Computed values

We ran r2SCAN meta-GGA on SnCr2F8 (P-1) and found that its volume is 14 Å³ per atom. We ran DFT (PBEsol) on TiSiAs (P4/nmm) and found that its volume is 15 Å³ per atom. When Cd2Cu3Si (P4132) is calculated with r2SCAN meta-GGA, the volume is 15 Å³ per atom. We ran r2SCAN meta-GGA on Mn4AlN5 (R-3m) and found that its volume is 9 Å³ per atom.